Calculated properties

crystal, space group, system, functional, remark, result
amorphous MoO3 with 4.1 OH per nm² (a model of molybdenum's native oxide), -, "reaction [C4H9S]* + HfCl4 → Cl* + [C4H9S]HfCl3 at a full inhibitor layer of butanethiol (bound by BuSH + OH* → C4H9S* + H2O; 4.1 per nm²), less one molecule per cell,, 1.46 nm² cell", rev-vdW-DF2//r2SCAN+rVV10, not checked against measurements; one patch of a glass that a learned potential made, "reaction energy including product desorption, relative to the separated reactants 0.73 eV"
ZnGaInO4, "P2/m, No. 10", "Sn substituting for In neighboring a vacancy on the Zn sublattice, Ga and Zn ordered in rows, charge 0, spin 1/2, on the In site with 6 O at a mean 2.19 Å, about C1 symmetry, nucleus: Ga with 4 O at 1.82 to 1.89 Å, 2.41 Å from the atom with the most spin", DD-PBE0 on HSE06 geometries, this charge is never the stable one, ⁶⁹Ga quadrupolar coupling constant CQ -19.5 MHz; Voronoi spin population of the atom -0.005 electrons